Calculated properties

When Co on Hf's site in HfSiO4 (I41/amd) (charge -3, spin 1, about C2v symmetry, nucleus: Si with 4 O at 1.60 to 1.64 Å, 3.48 Å from the atom with the most spin, mean of 2 alike) is calculated with PBEsol on HSE06 geometries (remark: the isotropic part lacks core polarization), the isotropic hyperfine constant a(²⁹Si) is -2.25 MHz and the ²⁹Si dipolar hyperfine coupling T (A∥ = a$_{iso}$ + 2T) is -0.44 MHz. We ran r2SCAN meta-GGA on B on Mg's site next to B on Mg's site in MgO (Fm-3m) (charge +2) and found that its O Bader charge (mean of 2 atoms, 1.5 Å from defect centre) is -1.64 e, its O Bader charge (mean of 2 atoms, 2.3 Å from defect centre) is -1.66 e, its Mg Bader charge (mean of 2 atoms, 2.5 Å from defect centre) is 1.68 e, its Mg Bader charge (mean of 2 atoms, 2.6 Å from defect centre) is 1.67 e, its O Bader charge (mean of 2 atoms, 3.1 Å from defect centre) is -1.67 e and its Mg Bader charge (mean of 2 atoms, 3.5 Å from defect centre) is 1.66 e. When a substitutional zinc impurity in diamond (carbon) (charge -1, spin 1/2, about C3v symmetry, nucleus: C with 4 C at 1.53 to 1.55 Å, 5.28 Å from the atom with the most spin, mean of 3 alike) is calculated with DD-PBE0 on HSE06 geometries, the isotropic ¹³C hyperfine coupling constant is 7.00 MHz, the dipolar ¹³C hyperfine coupling constant T (A∥ = a$_{iso}$ + 2T) is 1.25 MHz and the site spin magnetisation (Voronoi-cell integration) is 0.009 electrons. When an ordered monolayer of the carboxylic acid C12H24O3 (R-COOH → RCOO* + ½ H2, R = 11-hydroxyundecyl) on adsorbate-free Ir(111) surface (molecules packed at 4.49 per nm², 2 to a cell) is calculated with r2SCAN+rVV10 on rev-vdW-DF2 geometries (remark: not checked against measurements; a thicker slab probably binds a little more strongly), the ΔE$_{rxn}$ per molecule (vs uncoated surface + gas, negative if favourable) is -1.89 eV. When O diffusion along the Σ11 (332)[1-10] symmetric tilt grain boundary in bcc Mo is calculated with r2SCAN meta-GGA (remark: this method missed its lab check), the E$_{seg}$ relative to the most stable bulk Mo site (negative = bound) is -2.60 eV. When Si/Sn co-substituted Pca2₁ ZrO$_2$ (Si on 3.12% of cation sites, Sn on 3.12% of cation sites) (cell and ions relaxed to zero stress, single Zr$_{30}$SiSnO$_{64}$ SQS cell, single-domain state, 1 along the long axis, 3 along P measured from the fluorite phase) is calculated with DFT-LDA (remark: not checked against measurements), the elastic constant C$_{44}$ is 80 GPa, the elastic constant C$_{55}$ is 75 GPa and the elastic constant C$_{66}$ is 113 GPa. We ran r2SCAN+rVV10 on one Ar atom in amorphous Y2O3 (at one cell's lowest site, centred 1.84 Å from the nearest atom of the undisturbed glass, closest contact Ar to O 2.61 Å) (remark: not checked against measurements; a learned potential made the glass; bonds of the glass change) and found that its binding energy of the dissolved species in the host (free gas as zero, negative if bound) is 1.09 eV and its ZPE correction to the solution energy is 0.03 eV. When an O atom (neighbours Ga at 1.86 Å (which has 4 O), Ga at 1.89 Å (3 O), Zn at 1.98 Å (4 O); 3.09 Å from the defect) at an O vacancy holding one H (charge 0; as H on metal; the missing O was bonded to 3 Ga; nearest metals Ga at 1.8 Å, Ga at 2.1 Å, Ga at 2.3 Å, Zn at 2.8 Å and Ga at 3.1 Å) in amorphous 1:4:1 indium-gallium-zinc oxide is calculated with r2SCAN meta-GGA (remark: a learned potential made the glass; this form is never the stable one in HSE06), the l = 0 component of the spin population in the atom's PAW augmentation sphere is 0.010 electrons and the atomic p spin population (PAW sphere) is 0.045 electrons. When the reaction Ge-Ge + HF → Ge-F + H-Ge of one molecule with one Ge-Ge bond in amorphous-phase GeSe (at one 2.62 Å bond picked for a low transition state, with the attacked Ge bonded to 2 Se and 2 Ge, and the leaving Ge to 1 Se and 2 Ge at angles of 81° and 101° to the bond, at the transition state) is calculated with r2SCAN+rVV10 (remark: a learned potential made the glass; other bonds change too), the net Bader charge of the germanium atom under attack is 0.66 e, the Bader charge on the leaving Ge atom is 0.43 e, the q$_{Bader}$(F of the molecule) is -0.74 e and the atoms-in-molecules (AIM) net charge of the transferred hydrogen is 0.20 e. When H interstitial in amorphous In-Ge-O (In:Ge = 5:1) (realization no. 3 of the 155-atom cell) is calculated with r2SCAN + transition-state theory (remark: a learned potential made the glass; not checked against measurements), the D(H⁺)/D(D⁺) at 100 °C is 1.4, the D(H⁺)/D(D⁺) at 200 °C is 1.3, the D(H⁺)/D(D⁺) at 300 °C is 1.3 and the D(H⁺)/D(D⁺) at 400 °C is 1.3. When substitutional molybdenum on the tin site in rutile tin dioxide (charge +1, spin 1/2, about D2h symmetry, nucleus: Sn with 6 O at 2.05 to 2.10 Å, 3.21 Å from the atom with the most spin, mean of 2 alike) is calculated with HSE06 hybrid DFT (remark: the isotropic part lacks core polarization), the Fermi contact term of the ¹¹⁹Sn hyperfine interaction is -889 MHz and the anisotropic ¹¹⁹Sn hyperfine coupling constant b (A∥ = a + 2b) is -14.9 MHz. When an In atom (bonded to 6 O at 2.14 to 2.37 Å; 2.9 Å from the defect's centre; 2.0 Å into the amorphous In3GaZn2O8 from the interface) at an O vacancy with added H (charge +3; 1.1 Å into the amorphous In3GaZn2O8 from the interface) in a stack of HfO$_2$ on In$_3$GaZn$_2$O$_8$ (both amorphous) is calculated with r2SCAN ΔSCF on HSE06 geometries (remark: atoms' shifts narrowly missed their lab check; one small model of the interface; includes a wider rearrangement of the stack; atoms move off their sites; the passivant doesn't stay bonded at the defect), the In 3d core-electron binding energy shift (ΔCEBE), zeroed at the interior average of the amorphous In$_3$GaZn$_2$O$_8$ film without the defect is 0.85 eV. When the band of the O-H stretch of OH bonded to Si (5 modes per cell) at the reacting site before the step O-H* + SiMe3(NMe2) → O-SiMe3* + HNMe2 on OH-functionalized Si(111) surface with one group bonded to each top-layer Si (1.2 nm² supercell) is calculated with r2SCAN+rVV10 (remark: an idealized termination), the avg. bond length (stretching bonds) is 0.964 Å and the Cartesian force constant of the bonded pair projected onto the bond axis is 48.8 eV/Å². When Cu(cyclo[CCHCHCHCH])(P(CH3)3) adsorbed on Al/Cu-terminated θ-CuAl2(101) is calculated with rev-vdW-DF2, the shortest bond from adsorbate Cu to surface Cu is 2.35 Å, the smallest bond length between Cu of the adsorbate and Al of the surface is 2.50 Å, the smallest bond length between C of the adsorbate and Cu of the surface is 2.09 Å, the smallest bond length between C of the adsorbate and Al of the surface is 2.09 Å, the Cu–P bond distance in the adsorbate is 2.20 Å and the C–P bond distance in the adsorbate is 1.83 Å. When the reaction Al(EtCp)(CH3)* → Al(EtCp)* + CH3* on Al-terminated NiAl(100) is calculated with RPBE//rev-vdW-DF2 (remark: this method puts whole depositions too far uphill; an adsorbate's ring lies on the surface, and has nearly left its metal), the ΔE$_{rxn}$ (species adsorbed separately) is -0.24 eV. We ran HSE06 hybrid DFT on substitutional aluminum on the silicon site adjacent to substitutional sulfur on the oxygen site in α-quartz silica (P3$_2$21, #154) (charge +2, spin 1/2, about C1 symmetry, nucleus: O with 1 Si at 1.61 Å and 1 Al at 1.68 Å, 2.82 Å from the atom with the most spin) and found that its ¹⁷O isotropic hyperfine coupling constant is -13.4 MHz, its anisotropic ¹⁷O hyperfine coupling constant b (A∥ = a + 2b) is -5.25 MHz, its ¹⁷O quadrupole coupling constant is -4.15 MHz, its electric field gradient asymmetry parameter is 0.29, its site spin magnetisation (Voronoi-cell integration) is 0.034 electrons and its local s-channel spin population (PAW-sphere projection) is 0.002 electrons. We ran r2SCAN meta-GGA on cleavage on the (111) plane of TiC (Fm-3m) (cut between atomic planes 1.25 Å apart, with C outermost on one side and Ti on the other) (remark: r2SCAN probably overstates the clean faces' magnetism) and found that its traction at a rigid opening displacement of 1.9 Å is 27.5 GPa and its traction at a rigid opening displacement of 2.6 Å is 5.94 GPa. We ran PBE0-D3(BJ)//ωB97X-D3(BJ) on the gas-phase abstraction Rh(MeCp)(chd) + Cl → Rh(cyclo[C(CH2)CHCHCHCH])(chd) + HCl (chd: 1,3-cyclohexadiene) (remark: the same calculation in ωB97M-V missed its lab check on transition metals' reaction enthalpies) and found that its enthalpy of reaction at 298 K is -55.3 kJ/mol. We ran ωB97X-D3(BJ) on gaseous RuH(CH2CHCHCH2)(CH3)(CO)2 (remark: a species has a lower, rearranged form) and found that its net dipole moment is 2.15 D. We ran HSE06 hybrid DFT on interstitial Cl in amorphous Ga2O3 (remark: a learned potential made the glass; not checked against measurements; a lower hop is often missed; one hop doesn't show how mobile it is) and found that its σ$_{site}$ of the lowest single-jump barrier for Cl migration, charge -1 is 0.60 eV. We ran r2SCAN+rVV10 on a Si atom (in SiH3; bonded to 3 H, and to 3 W of the surface) of the adsorbed product of the step SiH3(NiPr2) → SiH3* + NiPr2* on W(110), with half a layer of O in threefold hollows (2×1) (coverage 0.88 per nm²) (remark: the product may have lower forms) and found that its d$_{min}$(Si–H) is 1.49 Å, its largest bonded Si–H distance is 1.64 Å, its shortest Si–W bond length to the surface is 2.61 Å, its length of the longest bond from silicon to surface tungsten is 3.08 Å and its height z (z = 0 at the top heavy atom of the adsorbate-free surface) is 1.0 Å. When an O atom (of a hydroxyl; neighbours In at 2.18 Å (which has 6 O), Ga at 2.24 Å (6 O), In at 2.25 Å (6 O); H at 0.979 Å; 0.98 Å from the defect) at interstitial H (charge +1; as a hydroxyl; nearest metals Ga at 2.6 Å, In at 2.7 Å, In at 2.8 Å, In at 2.8 Å and Ga at 3.1 Å) in amorphous indium-gallium oxide (2:1 In:Ga) is calculated with HSE06 ΔSCF on r2SCAN geometries (remark: a learned potential made the glass; without the cell's charged background, about 0.2 eV higher per unit of positive charge), the O 1s core-level shift (CLS) from the mean O binding energy in the pristine film is 1.84 eV. When the reaction SiH2Cl* → SiH2* + Cl* (further dissociation; following SiH2Cl2 → SiH2Cl* + Cl*; the grafted Si is bonded to one Pt of the surface) on clean (111) surface of Pt (surface cell area 1.07 nm²) is calculated with transition-state theory on r2SCAN+rVV10 (remark: not checked against measurements; its electronic state is in doubt), the decadic logarithm of the kinetic constant for passing over the barrier, k in s⁻¹, at 100 °C is 7.1, the decadic logarithm of the kinetic constant for passing over the barrier, k in s⁻¹, at 200 °C is 8.3, the decadic logarithm of the kinetic constant for passing over the barrier, k in s⁻¹, at 300 °C is 9.0 and the decadic logarithm of the kinetic constant for passing over the barrier, k in s⁻¹, at 400 °C is 9.5. When the reaction O-H* + O-In(acac)2* → (O)2In(acac)* + Hacac (later ligand exchange; following O-H* + In(acac)3 → O-In(acac)2* + Hacac; the grafted In is bonded to one O and one OH of the surface) on hydroxylated bixbyite In$_2$O$_3$(111) surface with a bridging OH density of 3.4 nm⁻² (surface cell area 1.78 nm²) is calculated with rev-vdW-DF2//r2SCAN+rVV10 (remark: not checked against measurements; may be largely strain), the ΔE to the non-interacting products (reaction energy) is 2.17 eV, the reaction energy with products still adsorbed is 1.41 eV and the desorption energy E$_{des}$ (gaseous product) is 0.77 eV. We ran r2SCAN meta-GGA on an O atom (bonded to 3 In and 1 Zn; 3.92 Å from the defect) at an O vacancy (charge +2; the missing O was bonded to 3 In; nearest metals In at 2.2 Å, In at 2.5 Å, In at 3.1 Å, Ga at 3.5 Å and In at 3.5 Å) in amorphous 3:1:1 indium-gallium-zinc oxide (remark: not checked against measurements; a learned potential made the glass; without the cell's charged background, about 0.2 eV higher per unit of positive charge; with the core hole its sign may differ) and found that its O 1s binding energy shift in the initial-state approximation, relative to the O mean in the pristine film is 0.31 eV and its change in the atom's initial-state O 1s binding energy on introducing the defect is 0.06 eV. When the band of the twist of CH2 bonded to C and three Ru (one mode per cell) at the reacting site before the step ZnEt* → Zn* + Et* (earlier: ZnEt2 dissociates at its bond to Et) on bare ruthenium (0001) substrate (1.0 nm² supercell) is calculated with DFT (PBEsol) (remark: not checked against measurements), the IR intensity per cell from the dynamic dipole normal to the surface is 0.0 km/mol. We ran HISS on Mg on Ti's site in rutile TiO2 (P42/mnm) (net spin 0 μB at charge 0 and 1 μB at charge -1, in a metastable form at charge -1) (remark: the same atoms are lower as another defect; one charge is never the lowest (negative U); depends on the cell's size; such values missed their lab check) and found that its vertical excitation energy from the defect level to the CBM, initial charge state -1 is 2.04 eV. When wurtzite Zn$_{0.67}$Mg$_{0.33}$O doped with Ga (8.33% of cation sites), charge-compensated by cation vacancies (4.17% of cation sites) (fully relaxed, single Zn$_{26}$Mg$_{16}$Ga$_4$O$_{48}$ SQS) is calculated with DFT-LDA (remark: not checked against measurements), the electromechanical coupling factor kt² is 21.5 %. We ran rev-vdW-DF2//r2SCAN+rVV10 on the reaction SiH(NMe2)3 → SiH(NMe2)2* + NMe2* (dissociative adsorption) on bare α-Al2O3(0001) (1.37 nm² surface cell) (remark: not checked against measurements) and found that its initial-state adsorption energy ΔE$_{ads}$ (negative if energetically favourable) is -2.27 eV and its reaction energy from the separated reactants to the product, at the best site found is -2.78 eV. We ran r2SCAN meta-GGA on C on O's site with added H near the interface of amorphous HfO2 on amorphous InGaZn4O7 (3.7 Å into the amorphous InGaZn4O7 from interface 1) (remark: one site in one model; includes a wider rearrangement of the stack; an unsure charge correction; the passivant doesn't stay bonded at the defect; not checked against measurements) and found that its ΔE$_{pass}$ relative to H$_2$ molecules, E$_F$ at mid-gap of a-InGaZn$_4$O$_7$ (negative = exothermic) is -1.21 eV. We ran r2SCAN meta-GGA on Sn on W's site in WN (Pm-3m) (remark: not checked against measurements) and found that its heat of solution of tin (references: bulk Sn and bulk W) is 4.16 eV. We ran RPBE on rescaled r2SCAN geometries on the bound N–vacancy pair, with the vacancy on the W site, in tungsten disilicide (I4/mmm, #139) (N adjacent to 4 Si) (remark: not checked against measurements) and found that its binding energy of interstitial nitrogen to the vacancy excluding ZPE (positive for attraction) is 2.20 eV and its zero-point-corrected vacancy binding energy E$_{bind}$ of interstitial N (ZPE from r2SCAN, positive when binding is favorable) is 2.22 eV.